First-principles data

- Mo<sub>3</sub>Ru<sub>3</sub>AgAl (#25), [010]–[001] shear strain: +1.5%: DFT-r2SCAN mean distance to the nearest neighbour 2.457 Å, shortest distance from Al to its first shell of neighbours 2.612 Å, longest distance from Al to its first shell of neighbours 2.840 Å